{"formula": "YScInN3", "sg": "Imm2", "case": "-1% biaxial strain in the (001) plane", "xc": "PET-OMat-S (machine-learned potential)", "strain energy [meV atom⁻¹]": 2.918, "avg. in-plane stress (+ = tension) [GPa]": -3.591}
{"formula": "SrMgAgSn2", "sg": "I-4m2", "case": "+3% uniaxial strain along [001]", "xc": "DFT-PBEsol", "volume [Å3/atom]": 26.1}
{"formula": "ScInN2", "sg": "No. 166", "case": "under an applied pressure of 3 GPa", "xc": "PBEsol on HSE06 bands + SOC", "electron mobility averaged over all directions at 300 K [cm²/Vs]": 119.4, "electron mobility perpendicular to the c axis at 300 K [cm²/Vs]": 117.4, "mobility of electrons parallel to the c axis at T = 300 K [cm²/Vs]": 123.3, "μp at 300 K (isotropic average) [cm²/Vs]": 176.5, "hole mobility in the ab plane at 300 K [cm²/Vs]": 226.4, "hole mobility along the c axis at 300 K [cm²/Vs]": 76.64}
{"formula": "NiAs-type NbS", "xc": "DFT-r2SCAN", "enthalpy of formation [eV atom⁻¹]": -1.09}
{"formula": "CsTlIn2Cl4", "sg": "P2/m", "xc": "DD-RSH-CAM", "calculated minimum vertical band gap [eV]": 3.994}
{"formula": "LaScAl2", "sg": "Fm-3m", "case": "on the lattice of LaScZn2", "xc": "DFT-r2SCAN", "average DOS within approximately ±0.2 eV of the Fermi level [states/eV per atom]": 0.374, "mean carrier speed at the Fermi energy [10⁵ m/s]": 4.808, "Drude plasma energy ħω_p averaged over directions [eV]": 3.591, "direction-averaged resistivity scaling figure of merit (ρ0λ) [10⁻¹⁶ Ω m²]": 23.04}
{"formula": "AgAl2AsSe2", "sg": "No. 119", "xc": "r2SCAN+SOC", "directional harmonic mean hole mass ⟨1/mh*⟩⁻¹ [m0]": 0.376}
{"formula": "hexagonal FeGe", "sg": "P6/mmm", "xc": "TM", "enthalpy of formation [eV atom⁻¹]": -0.19}
{"formula": "LuIn3C6N12", "sg": "R3", "xc": "DFT-HSE06", "enthalpy of formation [eV atom⁻¹]": -0.16}
{"formula": "Ba3GaO4F", "sg": "No. 140", "xc": "DFT-HSE06", "lowest optical-branch frequency at the BZ center (negative for an imaginary mode) [cm^-1]": 28.25}
{"formula": "HgSb2", "sg": "No. 98", "xc": "optB88-vdW", "volume [Å3/atom]": 33.0}
{"formula": "TiCu2Al", "sg": "P4/mmm", "xc": "DFT-HSE06", "enthalpy of formation [eV atom⁻¹]": -0.14}
{"formula": "TiFe2Pb", "sg": "No. 225", "xc": "DFT-PBEsol", "lowest optical-branch frequency at the BZ center (negative for an imaginary mode) [cm^-1]": 201.1}
{"formula": "monoclinic AgCNS", "case": "under an applied pressure of 4 GPa", "xc": "MN15", "calculated minimum vertical band gap [eV]": 5.258}
{"formula": "MgCdZnWO6", "sg": "R3", "xc": "r2SCAN+D3(BJ)-ATM", "lowest optical-branch frequency at the BZ center (negative for an imaginary mode) [cm^-1]": 60.67, "average ε∞": 4.679, "isotropically averaged refractive index n(λ → ∞)": 2.163, "signed birefringence (nε − nω)": -0.057}
{"formula": "MgCuZnCdSe4", "sg": "No. 82", "case": "under an applied pressure of 2 GPa", "xc": "GAM", "average DOS within approximately ±0.2 eV of the Fermi level [states/eV per atom]": 0.770}
{"formula": "CsCl-type RuAl", "case": "+4.5% shear deformation between [001] and [110]", "xc": "DFT-PBEsol", "average DOS within approximately ±0.2 eV of the Fermi level [states/eV per atom]": 0.777, "mean carrier speed at the Fermi energy [10⁵ m/s]": 5.621, "strain energy [meV atom⁻¹]": 11.45, "τ_shear [GPa]": 6.215}
{"formula": "LaYCu2Se4", "sg": "No. 164", "xc": "DFT-r2SCAN", "remark": "doubtful: two programs disagree under PBEsol", "signed birefringence (nε − nω)": 0.175}
{"formula": "CsY2TlS4", "sg": "No. 187", "xc": "MACE-MPA-0 (machine-learned potential)", "elastic stiffness coefficient c44 [GPa]": 20.66, "ν (Hill average)": 0.261, "longitudinal acoustic velocity (polycrystalline average) [km/s]": 3.916, "shear sound speed (polycrystalline) [km/s]": 2.227, "Debye temperature ΘD from the average sound velocity [K]": 242.4}
{"formula": "CdIn2GeO6", "sg": "No. 146", "xc": "rMS-RPBEl", "volume [Å3/atom]": 12.4}
{"formula": "MgSeO4", "sg": "No. 82", "xc": "PET-OMAD-S (machine-learned potential)", "remark": "without LO-TO splitting", "highest phonon wavenumber at q = 0 (without LO–TO splitting) [cm^-1]": 890}
{"formula": "L12 TiAl3", "sg": "Pm-3m", "case": "-0.5% uniaxial strain along [110]", "xc": "MEAM (force field)", "volume [Å3/atom]": 16.4}
{"formula": "VPd2Pt", "sg": "No. 123", "case": "biaxially strained by -2.4% in the (100) plane", "xc": "r2SCAN+SOC", "average DOS within approximately ±0.2 eV of the Fermi level [states/eV per atom]": 0.802, "largest atomic spin magnetic moment [Bohr magnetons]": 1.589, "magnitude of the largest atomic orbital magnetic moment [Bohr magnetons]": 0.066}
{"formula": "CaNbOsGa", "sg": "No. 216", "xc": "DFT-PBEsol", "calculated band-gap energy [eV]": 0.70}
{"formula": "Ba2AuTlO4", "sg": "P4/mmm", "xc": "SCAN", "remark": "doubtful: it includes the strain energy of another functional's geometry", "enthalpy of formation [eV atom⁻¹]": -1.77}
{"formula": "GeH3Cl", "sg": "No. 36", "case": "under an applied pressure of 1.5 GPa", "xc": "evGW@r2SCAN", "calculated minimum vertical band gap [eV]": 8.590}
{"formula": "Hg2Cd2S3Te", "sg": "R3m", "xc": "PET-OMat-S (machine-learned potential)", "lowest optical-branch frequency at the BZ center (negative for an imaginary mode) [cm^-1]": 17.69}
{"formula": "Ba3CdO4", "sg": "No. 65", "xc": "DFT-PBEsol", "remark": "doubtful", "directional harmonic mean hole mass ⟨1/mh*⟩⁻¹ [m0]": 0.840}
{"formula": "Ti2MoNbC4", "sg": "No. 99", "xc": "PET-MAD-S 1.6 (machine-learned potential)", "G_Hill [GPa]": 158.2, "VRH-averaged elastic modulus E [GPa]": 394.3, "elastic stiffness coefficient c11 [GPa]": 458.5, "elastic stiffness coefficient c12 [GPa]": 219.9, "elastic stiffness coefficient c13 [GPa]": 99.58, "elastic stiffness coefficient c33 [GPa]": 572.3}
{"formula": "Cu2HgGeS2Se2", "sg": "No. 5", "xc": "r2SCAN+rVV10", "volume [Å3/atom]": 21.2}
{"formula": "LaSeCl", "sg": "F-43m", "xc": "AM05", "calculated band-gap energy [eV]": 3.03}
{"formula": "NiF3", "sg": "No. 221", "xc": "optB88-vdW", "lowest optical-branch frequency at the BZ center (negative for an imaginary mode) [cm^-1]": -57.37}